Q: What does r2SCAN on HSE06 geometries give for Fe on Ga's site next to Sc on Ga's site in wurtzite GaN (P63mc) (charge +1, spin 2, about C1 symmetry, nucleus: Ga with 4 N at 1.93 to 2.00 Å, 3.18 Å from the atom with the most spin)?
A: The ⁶⁹Ga quadrupole coupling constant is 18.2 MHz and the net spin within the atom's Voronoi cell is 0.013 electrons.

Q: What does r2SCAN give for a pair made of a N self-interstitial and a B-for-Al substitution (N(i)–B(Al)) in wurtzite AlN (charge -1, Cs symmetry, local vibrational mode: the highest of 3, shared by the defect's N and B)?
A: The harmonic wavenumber ν̃ is 1192 1/cm, the harmonic vibrational frequency with the defect's ¹¹B replaced by ¹⁰B is 1212 1/cm, the localised-mode wavenumber in the harmonic approximation for ¹⁵N rather than ¹⁴N on the defect's N site is 1172 1/cm and the harmonic frequency with ¹⁵N substituted for ¹⁴N at an N site 1.49 Å from the defect N atom is 1187 1/cm.

Task: estimate the r2SCAN result for Cu substituting for Ru at the coincidence interface of RuAl(110) with O-terminated α-quartz SiO2(0001) (substituting on the most compressed Ru site, one solute atom per 1.26 nm², matched at 10:6 surface cells, rotated by 0°, SiO2 strained by 1.1% and -1%) (remark: not checked against measurements; an idealized interface, with no sites tried inside the SiO2; the partner has distorted; may not be fully relaxed; the host has moments that may be an artifact; the interface was relaxed in a higher electronic state).
Answer: ΔE_seg from a substitutional site in bulk RuAl (negative = attractive) 0.04 eV

Task: estimate the r2SCAN result for Al-doped ZnTe (F-43m, 6.25% of Zn sites substituted, 1.1×10²¹ cm⁻³) (neutral dopants in a periodic supercell, lattice constants fixed at the undoped r2SCAN+rVV10 values, without SOC) (remark: not checked against measurements; the sampled k-points may miss some valleys).
Answer: εF − εc for the undoped host with a jellium background at matched electron concentration 0.689 eV

Task: estimate the rev-vdW-DF2 result for atomic Al adsorbed on Al/Cu-terminated η2-CuAl(001) (axes b < c < a).
Answer: shortest bond from adsorbate Al to surface Al 2.61 Å and minimum bond length from adsorbed-species aluminum to surface copper 2.70 Å

Task: estimate the HSE06 result for Ti migration by the vacancy mechanism in CaF2 (Fm-3m) (path: the lowest for long-range travel, on Ca's site, paired with a vacancy of Ca, charge 0) (remark: a rival form or path lies close; not checked against measurements).
Answer: ΔVm (> 0 if the migration barrier rises under compression) 8.2 Å^3, lowest slope of migration energy vs. tensile biaxial strain in the (001) plane among hop orientations -98 meV/%, strain derivative of the migration barrier for biaxial strain in the (001) plane (tensile positive), maximum over orientations -3 meV/%, min. dE_m/dε over orientations (uniaxial stress ∥ [110], tensile ε > 0) -85 meV/% and maximum strain derivative of the migration barrier over orientations, uniaxial stress along [110] (tensile strain positive) 83 meV/%

Task: estimate the HSE06 on r2SCAN+rVV10 geometries result for zinc blende GaN co-doped with 25% Mg and 25% Sn on the cation sites (fully relaxed Ga24Mg12Sn12N48 supercell, one special quasi-random structure) (remark: not checked against measurements).
Answer: ΔE_VBM with respect to the wurtzite phase (aligned at anion sites) -0.11 eV and shift of the conduction band minimum from its wurtzite-phase value, referenced to the anions -0.07 eV

Q: What does HSE06 give for a pair made of an Y-for-Hf substitution and an Al-for-Hf substitution (Y(Hf)–Al(Hf)) in monoclinic HfO2 (P21/c, monoclinic) (charge -1, spin 1/2, about C1 symmetry, nucleus: Y with 7 O at 2.14 to 2.53 Å, part of the defect, 2.53 Å from the atom with the most spin) (remark: this charge is never the stable one; the isotropic part lacks core polarization)?
A: The ⁸⁹Y Fermi contact coupling a_iso is -9.72 MHz and the axial component b of the ⁸⁹Y hyperfine tensor (where A∥ = a + 2b) is -2.10 MHz.

Task: estimate the r2SCAN ΔSCF result for a Zn atom (neighbours O at 1.91, 2.07, 2.21 and 2.24 Å; H at 1.68 Å; nearest metal Zn at 2.64 Å; 1.68 Å from the defect) at interstitial H (charge -1; as H on metal; nearest metals Zn at 1.7 Å, Zn at 1.7 Å, Ga at 2.6 Å, Ga at 3.0 Å and Zn at 3.4 Å) in amorphous gallium zinc oxide with an atomic Ga:Zn ratio of 1:1 (remark: not checked against measurements; a learned potential made the glass; the structure isn't a minimum in HSE06; usually not the lowest form at this charge; without the cell's charged background, about 0.2 eV higher per unit of positive charge).
Answer: Zn 2p core-level binding energy shift relative to the Zn average in the defect-free film 0.19 eV

Task: estimate the r2SCAN+rVV10 result for W adatom on Ag(2 ML)/W(110), pseudomorphic (remark: a lower site may have been missed; the added element's arrangement is assumed).
Answer: shortest distance to an Ag atom at the transition state of the lowest-barrier hop 2.70 Å, height above the topmost atom of the clean surface at the saddle point of the lowest-barrier hop 2.16 Å, Bader charge at the saddle point of the lowest-barrier hop 0.22 e and magnitude of the adatom's Hirshfeld spin moment at the transition state of the lowest-barrier hop 4.33 μ_B

Q: What does HSE06 on r2SCAN geometries give for an In atom (bonded to 6 O; 3.29 Å from the defect) at an O vacancy (charge +2; the missing O was bonded to 3 In and 1 Zn; nearest metals Zn at 2.0 Å, In at 2.4 Å, In at 2.5 Å, In at 2.6 Å and In at 3.3 Å) in amorphous indium zinc oxide with an atomic In:Zn ratio of 2:1 (remark: such values missed their lab check, which had only other elements; a learned potential made the glass)?
A: The quadrupole coupling constant C_Q of ¹¹⁵In is -99 MHz.

Q: What does rev-vdW-DF2 give for the reaction Sc(MeCp)3* → Sc(cyclo[C(CH2)CHCHCHCH])(MeCp)2* + H* on Al/Sc-terminated Al3Sc(111) precovered with 6.9 CH3 per nm² (2.03 nm² cell) (remark: this method missed its lab check on clean surfaces' barriers; the surface itself rearranges; the layer rearranges into a higher form than its reference, and a lower one may exist)?
A: The transition-state energy relative to the adsorbed reactant is 1.38 eV and the apparent activation barrier, referenced to the gas-phase reactant is 0.80 eV.

Task: estimate the PBEsol result for the band of the bend of OH bonded to Si (mixed with the Si-O stretch of OH bonded to Si; motion of the slab's own bonds; the 3rd highest in wavenumber of 3 such; 2 modes per cell) at the reacting site before the step Hf-O-H* + TiCl4 → Hf-O-TiCl3* + HCl (earlier: HfCl4 binds at O-H and loses Cl as HCl, then H2O replaces the grafted group's Cl with OH, releasing HCl (three times)) on α-cristobalite SiO2(101) with 4.9 single silanols per nm² (1.6 nm² cell) (remark: not checked against measurements; rough, from few k-points).
Answer: integrated IR absorption intensity per cell, summed over both in-plane polarisations 250 km/mol

Q: What does optB88-vdW//rev-vdW-DF2 give for CH3CH2I adsorbed on Mo(110) with a precoverage of 1.7 C6H6 nm⁻² (in-plane cell area 1.75 nm²) (remark: the same calculation in rev-vdW-DF2 missed its lab check on clean surfaces)?
A: The surface binding energy of the adsorbate, Eb (negative if bound) is -1.34 eV.

Q: What does r2SCAN+rVV10 give for the reaction Mg* + Cl* + CH3SH(g) → Mg(SCH3)* + HCl(g) at a top Mg atom (originally bonded to 5 Cl) on (10-14) MgCl2 surface (surface area of 1.56 nm² per cell) (remark: not checked against measurements)?
A: The energy of reaction for ligand uptake is 0.63 eV.

Task: estimate the TASK result for P on Si's site with added H near the interface of nitrided SiO2 on the polar faces of 4H-SiC (5.8 Å into the 4H-SiC from interface 1, the Si face, (0001), of 4H-SiC against nitrided SiO2) (remark: one site in one model; a metastable level in HSE06; the passivant doesn't stay bonded at the defect; the same calculation in HSE06 missed its lab check).
Answer: Fermi level above the 4H-SiC VBM at which charge states +2 and +1 have equal formation energy 1.30 eV

Q: What does ωB97X-D3(BJ) give for the activated complex in the gas-phase protolytic reaction between SiH(CH3)3 and H2 that yields SiH2(CH3)2 and CH4 (singlet-state reaction)?
A: The modulus of the imaginary frequency ω‡ is 1528 1/cm, the length of the additional Si-H bond between the two reactants is 1.66 Å, the Mayer bond order of the additional Si–H bond between the two reactants is 0.31 and the total Hirshfeld charge of the reactant 1 fragment is 0.04 e.

Task: estimate the HSE06 on r2SCAN geometries result for an O atom (bonded to 1 In and 3 Zn at 1.90 to 2.11 Å) in amorphous InGaZnO_x (In/Ga/Zn molar ratio 2/1/3) (defect-free, melt-quenched sample 6) (remark: such values missed their lab check; a learned potential made the glass).
Answer: oxygen-17 quadrupolar coupling C_Q -3.14 MHz

Task: estimate the r2SCAN result for a Fe-for-Zr substitution (Fe(Zr)) in baddeleyite (ZrO2) (defect charge -1, spin magnetic moment 5 μB).
Answer: Fe self-force constant along the softest principal axis 9.4 eV/Å², on-site force constant of Fe along the intermediate principal axis 11.7 eV/Å² and maximum principal value of the onsite force-constant tensor Φii of the iron atom 12.2 eV/Å²

Q: What does RPBE//r2SCAN+rVV10 give for the reaction CuCl2* + TMEDA(g) → CuCl2(TMEDA)* (TMEDA = tetramethylethylenediamine) at a top Cu atom (originally bonded to 3 O) on bare CuO(111) (1.39 nm² cell) (remark: not checked against measurements; a state may be metastable; another spin state is close in energy; its electronic state is in doubt; r2SCAN+rVV10 distorts this crystal's cell)?
A: The energy of reaction for ligand uptake is -0.22 eV.

Task: estimate the ωB97M-V//ωB97X-D3(BJ) result for the product complex of the gas-phase protolysis Cu(P(CH3)3)(acac) + HCl → Cu(P(CH3)3)Cl + Hacac (singlet; Hacac: acetylacetone (enol), acac: acetylacetonate) (remark: not checked against measurements).
Answer: enthalpy minus the summed enthalpies of the isolated reactants, all at 298 K -87.0 kJ mol⁻¹

Q: What does ωB97M-V/SMD//B3LYP-D4 with no outer waters give for [Cr(CH3N5)2(OH)2(H2O)2]⁺ in aqueous solution (octahedral, quartet, ligand bound by 2 ring N, protonated at ring N ×2; ligand, in any protonation state: 5-aminotetrazolate)?
A: The Cr charge in Knizia's intrinsic atomic orbital scheme is 1.45 e, the mean intrinsic atomic orbital charge per 5-aminotetrazolate ligand is 0.20 e, the average net charge per water ligand from IAO population analysis is 0.14 e, the average OH ligand charge (IAO) is -0.56 e, the IAO charge on the most positive H is 0.438 e and the unpaired spin population on the Cr atom is 2.91.

Task: estimate the B3LYP-D4/C-PCM result for the first intermediate in the aqueous cleavage of the Ge-O bond of Ge(OH)3-OSiH3 (a cluster model of SiGe's oxide) by acid hydrolysis with H3O⁺ (1 further explicit water, etchant at 1 mol/L, associative path; at this point: adduct).
Answer: germanium–oxygen separation along the bond to the leaving group 1.856 Å

Task: estimate the transition-state theory with Eckart tunneling on ωB97M-V//ωB97X-D3(BJ) result for the gas-phase ligand exchange Cu(iPr-amd) + SiCl4 → CuCl + SiCl3N(C(CH3)(NCH(CH3)2))(CH(CH3)2) (iPr-amd: N,N'-diisopropylacetamidinate) (remark: not checked against measurements; overstated, as the saddle lies below the reactants; the pair may be trapped as a complex).
Answer: log10 of the high-pressure-limit rate constant (cm³ molecule⁻¹ s⁻¹) at 100 °C -15.9, log10 of the high-pressure-limit rate constant (cm³ molecule⁻¹ s⁻¹) at 200 °C -16.0, log10 of the high-pressure-limit rate constant (cm³ molecule⁻¹ s⁻¹) at 300 °C -15.9 and log10 of the high-pressure-limit rate constant (cm³ molecule⁻¹ s⁻¹) at 400 °C -15.9

Task: estimate the r2SCAN-D4/SMD//B3LYP-D4 with 12 explicit outer waters result for the formation of [Pd(C2H3O2)2(H2O)2] from [Pd(C2H3O2)(H2O)3]⁺ and C2H3O2⁻ in aqueous solution with loss of H2O (ligand, in any protonation state: acetate) (remark: the same calculation in ωB97M-V/SMD missed its lab check; the method's mean absolute error on like measurements is 2.9 log units).
Answer: log10 of the stability constant at 25 °C 0.4

Task: estimate the DD-PBE0 on HSE06 geometries result for Rh in an interstitial position (Rh(i)) in 4H-SiC (4H polytype, charge state +2, S = 1/2, approximately Cs symmetry).
Answer: total net spin on carbon atoms 0.30 electrons, total net spin on rhodium atoms 0.50 electrons and total net spin on silicon atoms 0.20 electrons

Q: What does PBEsol ΔSCF on r2SCAN+rVV10 geometries give for a C atom (in C2H5O; bonded to 3 H and C) of reacted EtOH (split into C2H5O (on Y) and H (on O)) on adsorbate-free Y2O3(111) in the bixbyite structure (adsorbed at an areal density of 0.52/nm²) (remark: not checked against measurements; other products may be lower)?
A: The C 1s binding energy shift referenced to gas-phase ethanol (C bonded to 3 H and C) is -0.61 eV.

Q: What does HSE06 give for C on O's site with added H near the interface of amorphous Al2O3 on amorphous InGaZnO4 (3.5 Å into the amorphous InGaZnO4 from interface 2) (remark: one site in one model; includes a wider rearrangement of the stack; an unsure charge correction; the passivant doesn't stay bonded at the defect; not checked against measurements)?
A: The binding energy (positive if bound) relative to interstitial H 4.7 Å into the amorphous InGaZnO4, Fermi level at the VBM of amorphous InGaZnO4 is -0.90 eV, the binding energy (positive if bound) relative to interstitial H 4.7 Å into the amorphous InGaZnO4, Fermi level at mid-gap of amorphous InGaZnO4 is -0.90 eV and the binding energy relative to interstitial H 4.7 Å into amorphous InGaZnO4, bound positive, Fermi level at the amorphous InGaZnO4 conduction band edge is -0.42 eV.

Task: estimate the PBEsol result for the band of the symmetric Rh-N stretch of N bonded to two C and two Rh (mixed with the motion of the slab's own bonds; one mode per cell) at the reacting site before the step NMe2* + H* → HNMe2 (earlier: HNMe2 dissociates at a bond to H) on Rh(111) with no preadsorbed species (in-plane cell area of 1.0 nm²).
Answer: d_avg of the bonds involved in the stretching mode 2.069 Å

Q: What does r2SCAN give for an O atom (bonded to 3 Ga; 2.57 Å from the defect) at an O vacancy holding one H (charge +1; as H on metal; the missing O was bonded to 3 Ga; nearest metals Ga at 1.8 Å, Ga at 2.0 Å, Ga at 2.1 Å, Ga at 3.1 Å and Ga at 3.6 Å) in amorphous indium gallium oxide with an atomic In:Ga ratio of 1:5 (remark: such values missed their lab check; a learned potential made the glass)?
A: The oxygen-17 quadrupolar coupling C_Q is 4.83 MHz and the quadrupolar asymmetry parameter ηQ is 0.14.

Q: What does HSE06 give for a pair made of a La-for-Al substitution and a C-for-Al substitution (La(Al)–C(Al)) in sapphire (Al2O3) (charge -2, spin 1/2, about C1 symmetry, nucleus: Al with 6 O at 1.78 to 2.05 Å, 2.8 Å from the atom with the most spin)?
A: The ²⁷Al nuclear quadrupole coupling constant (NQCC) is -4.74 MHz, the electric field gradient asymmetry parameter is 0.84, the net spin within the atom's Voronoi cell is 0.010 electrons, the PAW-sphere s spin population of the atom is 0.004 electrons, the local p-channel spin population (PAW-sphere projection) is 0.006 electrons and the integrated d spin density inside the atomic PAW sphere is 0.002 electrons.

Task: estimate the PBEsol + Landauer transport result for the Mo-doped Σ5 (001) twist grain boundary of fcc Ir (on Ir sites, solute coverage 1.35 atoms/nm²) (remark: the same calculation in r2SCAN missed its lab check on pure metals' clean boundaries; may not be converged).
Answer: ΔRA relative to the clean boundary 0.055 fΩ m², Sharvin-corrected specific resistance 0.656 fΩ m², electron reflection coefficient R (mean) 57.3 % and specific Landauer conductance (per unit area) 0.8728 ×10¹⁵ S/m²